First-principles data

At the DFT (r2SCAN) level, epsilon-Cu3Sn (space group Pmmn, No. 59) (remark: metallic, and in good metals electrons carry most of the heat) shows an electronic heat conductivity λe at 300 K by the Wiedemann–Franz–Lorenz law of 120 W/(m K), a bulk-to-shear modulus ratio of 2.74, a longitudinal wave speed cL of 4.49 km/s, a transverse sound velocity of 2.23 km/s, a Debye velocity of 2.50 km/s, a characteristic Debye temperature Θ of 308 K and a κ_min of 0.86 W/(m K).